DFT results

DFT-HSE06 gives a neutral C vacancy (next to 6 Cr) in Ti2Cr2C3N (R-3m) (32-atom cell, from the pure elements) (remark: doubtful: it includes the strain energy of another functional's geometry) a defect formation enthalpy ΔH$_{f}$ of -7.48 eV.
DFT-PBEsol gives a neutral vacant germanium site (Va$_\text{Ge}$) (site 4 of 5) in ordered Ge$_{1.25}$Si$_{1.75}$C (P1) (32-atom host supercell, chemical potentials taken from the elemental phases) (remark: doubtful: a label or description may not fit the structure that was computed) a defect formation enthalpy ΔH$_{f}$ of -0.29 eV.
DFT-PBEsol predicts that a neutral Ba interstitial in Ba2Rh (P42/mnm) (24-atom cell, Ba-rich) has a defect formation enthalpy ΔH$_{f}$ of 0.25 eV.
SOGGA gives the neutral silicon self-interstitial (Si$_\text{i}$) in WTi$_{2}$SiC$_{4}$ (Pm) (32-atom host supercell, chemical potentials taken from the elemental phases) (remark: doubtful: it includes the strain energy of another functional's geometry) a defect formation enthalpy ΔH$_{f}$ of 0.02 eV.